DFT results

Compound	Symmetry	Theory	Result
CrNi₂CuO₆	No. 146	r²SCAN+U	largest atomic moment 1.91 μB; magnetisation 0.37 T; size of the spin polarisation at Fermi level 100 %
CuCoSe2	R3m	r²SCAN+rVV10	largest atomic moment 2.13 μB; magnetisation 0.00 T; size of the spin polarisation at Fermi level 0.00 %; lead of parallel spins over the best other order -24.4 meV per magnetic atom